compound	symmetry	case	method	H displacement from the ideal lattice site [angstrom]
AlSb	F-43m	H on Sb's site, neutral, H relaxed off the site, like an interstitial beside a vacancy	r²SCAN	1.16